## ordered In0.5Ga0.5As (100) [C2], t_film = 14.8 Å
PBEsol results
theoretical band gap: 0.60 eV
experimental value: In0.5Ga0.5As (alloy, F-43m): band gap 0.72 eV (polycrystal, 300 K, direct, n = 5e16 to 2.5e18 cm-3, photoconductivity)

## AlP [R-3m], (0001) surface, 6.6 Å film
PBEsol results
electron affinity χ: 4.14 eV

## Ge2As2Te5 [P-3m1], V_Ge×, 36-atom supercell, referenced to the pure elements
vdW-DF results
remark: doubtful: it includes the strain energy of another functional's geometry
energy of formation: -0.31 eV

## CoCu2 [C2/m], (100) surface, 6.1 Å film
PBEsol results
average distance from each atom to its closest neighbor: 2.471 Å
separation of the film's two opposite outermost atomic planes: 4.164 Å
shortest interatomic distance: 2.471 Å

## MgSiP2O8 [Amm2], O_i×, periodic cell with 24 atoms
PBEsol+D3 results
theoretical widest gap in the density of states around EF: 2.567 eV
theoretical ε(lowest unoccupied) − ε(highest occupied): 1.036 eV

## NaZnAs [P4/nmm], Na_As×, referenced to the elemental phases, 24 atoms per supercell, biaxial ε∥ = +2.25% in (001)
PBEsol results
energy of formation: 2.62 eV

## α-gallium germanium telluride, freestanding sheet, 2 ML
PBE+D3(BJ) results
average distance from each atom to its closest neighbor: 2.521 Å
thickness between the outermost atoms: 19.80 Å
average interlayer spacing: 11.55 Å

## molybdenum tetraphosphide (MoP4) [C2/c], (001) facet, t_film = 5.4 Å
PBE results
E_vac − EF: 5.00 eV

## tantalum pentoxide (Ta2O5) [Cmmm], N_O (site 3 of 3), doped with 5% nitrogen
AM05 results
total magnetization of the cell: 1 μ_B
largest atomic spin magnetic moment: 0.449 μ_B

## orthorhombic Ag3Sn (100), t_film = 4.9 Å
PBE results
density of electronic states g(E) within roughly 0.2 eV on either side of the Fermi level: 0.538 states/eV per atom

## ReSTe (001) [F-43m], t_film = 10.2 Å
PBE results
average distance from each atom to its closest neighbor: 2.472 Å
separation of the film's two opposite outermost atomic planes: 8.262 Å
shortest interatomic distance: 2.287 Å

## hcp zinc (0001), t_film = 16.2 Å
MACE-MPA-0 (machine-learned potential) results
surface energy per unit area: 0.32 J/m²
experimental value: surface energy 0.4 J/m² (single crystal, (0001) face, 298 K, approximate value, cleavage)

## WMoS3Se [P3m1], Sb_Mo, 1 in every 4 substituted
PBE+D3(BJ) results
remark: doubtful
total magnetization of the cell: 1 μ_B

## Sn3SSe5, sheet
vdW-DF2 results
remark: doubtful
ionization potential: 6.25 eV

## Ni3In2S2 [R-3m], Ga substituting for In (6-fold site), 1 in 8
MACE-MPA-0 (machine-learned potential) results
ΔE_sub: 0.10 eV

## rocksalt indium nitride (110) [Fm-3m], t_film = 11.5 Å
PBEsol results
surface energy per unit area: 1.68 J/m²